Simulation summary

- La3Ti2N6 in I4/mmm, (101) surface, 11.6 Å film: LDA (remark: doubtful: it includes the strain energy of another functional's geometry) E_surf 1.5 J m-2
- Ca1 O3 Pd1 in Cmcm, neutral V_Ca, 30-atom host supercell: r2SCAN mean radial displacement of the defect's first coordination shell (positive outward) 0.066 angstrom, largest host-atom relaxation distance 0.178 angstrom
- As1 Bi1 Ru1 in P21/c, (010) face, d_slab = 12.9 Å: SG4 (remark: doubtful: it includes the strain energy of another functional's geometry) E_surf 1.0 J m-2
- C1 Cr1 Mo1 N1 in P-3m1: PET-OMat-S (machine-learned potential) C44 277.9 GPa, νH 0.218, polycrystalline longitudinal elastic wave velocity vl 9.402 km s⁻¹, transverse acoustic velocity vT in polycrystalline form 5.648 km s⁻¹, θD from the mean sound velocity 888.4 K
- Se6 Tl2 Zn3 in R3: AM05 (remark: doubtful: it includes the strain energy of another functional's geometry) formation energy per atom -0.4 eV per atom
- C2 Hf4 N5 Ti3 in R3m: r2SCAN unit cell dimension a 3.153 angstrom, length of lattice vector c 53.59 angstrom
- Ba1 Cu2 Sr3 in C2/m, Au_Cu (site 2 of 2), 1 in every 12 substituted: r2SCAN unit cell dimension a 19.28 angstrom, b-axis lattice constant 4.414 angstrom, length of lattice vector c 14.02 angstrom, average distance from the dopant site to its 2 nearest neighbors 2.674 angstrom, volumetric strain based on volume per atom -0.086 %
- Pt4 Se10 Ti1 in P-3m1, Al_Pt (site 1 of 2), 1 in every 12 substituted: GFN1-xTB (tight binding) mean density of states in a window of roughly ±0.4 eV centred on EF 0.597 states/eV per atom
- ThOHCl in R-3m, sheet, 2 layers: HSE06+D3(BJ) IP 8.7 eV
- Co2 Ni1 Ta1 in I-4m2, (100) face, d_slab = 5.4 Å: HSE06 mean density of states in a window of roughly ±0.2 eV centred on EF 0.354 states/eV per atom, DOS spin polarization near EF -27.63 %, maximum atom-resolved spin moment 1.990 μ_B
- FePt3Ga in C2/c, (010) surface, 21.7 Å film: PBEsol net magnetic moment μ 0.7 Bohr magnetons per atom
- N1 Rh1 Ti2 in R-3m, (11-20) face, d_slab = 7.3 Å: r2SCAN vacuum work function 3.5 eV